Computed values

hybrid DFT (HSE06) run on potassium silver scandium chloride (KAgScCl₆) [#5] finished: largest absolute integrated magnetization in any Ag atomic sphere = 0.43 Bohr magnetons, largest absolute integrated magnetization in any Cl atomic sphere = 0.13 Bohr magnetons